* V₂SrO₆ (C2/m): GGA-PBEsol formation enthalpy -2.63 eV per atom
* Ti2TaSb (P4/mmm): r²SCAN formation enthalpy -0.36 eV per atom